DFT results

crystal  space group  theory  magnetization M [μB/atom]
InTe2  Cc  r²SCAN+rVV10  0.00